(01-12) surface of GaF3 with one extra GaF3 unit, added Ga atom (originally bonded to 6 F) carrying 1 NMe2 (the surface has 1 F fewer), surface unit cell of 2.01 nm² | r²SCAN+rVV10 (remark: a state may be metastable) | Bader charge of the Ga atom 2.06 e | Σq_Bader over the ligands -0.36 e | outward displacement Δz of the gallium atom 0.03 angstrom | minimum Ga-surface bond length 1.95 angstrom | number of bonds still linking the Ga atom to the surface 3